First-principles data

* CsCl-type potassium hydride, -1.2% biaxial strain parallel to (001): r2SCAN (remark: without LO-TO splitting) highest zone-center phonon 458 cm-1